DFT results

Within r2SCAN+rVV10, one Au atom on free-standing monolayer 1H-WS2 with a vacancy of one W and three of its S neighbours (cut from the upper face) (where it lands from below) is found to have a distance of closest approach between Au and S atoms of 2.64 Å.